Calculated properties

According to DFT (r2SCAN), an isolated Cu solute atom in ThRhGa (space group P-62m, no. 189) (remark: it replaces Rh; with a chemical potential of -1.51 eV for the replaced atom) has an enthalpy of solution from the pure element of -0.10 eV.
According to DFT (r2SCAN), a (0001) slab of La3FeAl3Ge2 (space group P-62m, no. 189) (top layer Al3Ge2, then La3Fe and, on the other side, top layer La3Fe, then Al3Ge2) has a mean specific surface energy of 1.59 J/m2 and a mean surface stress (fxx + fyy)/2 (tension positive) of 1.2 N/m.
At the DFT (r2SCAN) level, a (001) slab of SrBON (space group P21/c, no. 14) (top layer O, then O and Sr2B2N) shows an outward relaxation of surface O atoms relative to the slab center of -0.26 angstrom.
At the hybrid DFT (HSE06) level, a complex of a Ca dopant on a Hf site and an interstitial H atom in baddeleyite-type hafnium oxide (remark: the host may rearrange around Ca_Hf–H_i(+1)) shows an ε(+/-) − Ev of 0.90 eV and an Ec − ε(+/-) of 4.79 eV.
At the hybrid DFT (HSE06) level, a (101) slab of Cs2ReO3Cl3 (space group Pnma, no. 62) (top layer 2 Cl, then CsCl, from the bulk band edges) shows a VBM depth below vacuum of 7.5 eV.
At the DFT (r2SCAN) level, a random mixed crystal of Zr3Si0.25As0.75 (space group P42/n, no. 86) shows an E_form of -0.8 eV per atom.
According to r²SCAN with HSE06 band edges, Si on Ga's site in La3Ga5SnO14 (space group P321) (site 2d at 1/3 2/3 0.47, in the growth that favours it most) (remark: By its imaginary polar vibration the perfect crystal would distort at 0 K, and these numbers are for the undistorted form) has a defect formation enthalpy with the Fermi energy at midgap of -1.00 eV.
According to r²SCAN with HSE06 band edges, N on Se's site in Cu2MgSiSeS3 (space group Cm) (in the growth that favours it most) (remark: further charges may be stable) has a defect formation enthalpy with the Fermi energy at midgap of 1.88 eV.
At the r²SCAN with HSE06 band edges level, a missing Mg atom in MgGa2GeN4 (space group I-42m, no. 121) shows a ZPL energy for electron capture by the -1 charge state of 1.45 eV, a Franck–Condon shift for electron capture at charge -1 of 0.59 eV, an average phonon energy ⟨ħω⟩ for electron trapping at a defect of charge -1 of 60 meV, a lower-bound estimate of the Huang–Rhys parameter S for electron trapping in charge state -1 of 9.9, a configuration-coordinate crossing-point barrier for electron capture by the -1 charge state of 0.31 eV and a peak emission energy Eem for electron capture at charge -1 (if radiative) of 0.86 eV.
According to DFT (r2SCAN), an isolated Mn solute atom in tetragonal SRO (space group I4/mcm, no. 140) (remark: it replaces Ru) has a ΔH_soln (at solute saturation) of 0.14 eV, a solute relaxation volume of -1.6 Å³ per solute atom and a μ_solute of 3.1 μ_B.
At the r²SCAN with HSE06 band edges level, C on P's site in MgSiP2 (space group Pna21) (site 4a at 0.05 0.61 0.36) (remark: further charges may be stable) shows an ε(0/-) − Ev of 0.35 eV and an Ec − ε(0/-) of 2.19 eV.
At the r²SCAN with HSE06 band edges level, a missing As atom in ZnGaAsS (space group R3m, no. 160) (in the growth that favours it most) (remark: further charges may be stable) shows a defect formation enthalpy with the Fermi energy at midgap of 2.38 eV.
According to r²SCAN+rVV10, a (10-11) slab of Ca5As3 (space group P63/mcm, no. 193) (top layer CaAs, then Ca and, on the other side, top layer Ca, then As) has a mean specific surface energy of 0.92 J/m2 and a mean surface stress (fxx + fyy)/2 (tension positive) of -0.3 N/m.
According to r²SCAN with HSE06 band edges, interstitial Ta in zinc-blende GaAs (space group F-43m) (in the growth that favours it most) has a defect formation energy ΔHD,q (q = +4, EF = EV) of 3.61 eV, a defect formation energy ΔHD,q (q = +3, EF = EV) of 3.29 eV, a defect formation energy ΔHD,q (q = +2, EF = EV) of 3.10 eV, a defect formation energy ΔHD,q (q = +1, EF = EV) of 3.90 eV, a defect formation energy ΔHD,q (q = 0, EF = EV) of 5.07 eV and a defect formation energy ΔHD,q (q = -1, EF = EV) of 6.80 eV.
At the r²SCAN+rVV10 level, a (100) slab of Ba8AgBi5 (space group I-4, no. 82) (top layer a half layer of AgBi, then 2 Ba) shows a filled surface-state position with respect to the VB maximum of 0.58 eV and a direction-averaged surface stress (tensile positive) of 0.3 N/m.
According to hybrid DFT (HSE06), a (110) slab of HgCd7Te8 (space group F-43m, no. 216) (top layer HgCd3Te4, then Cd4Te4, from the bulk band edges) has a VBM depth below vacuum of 5.7 eV.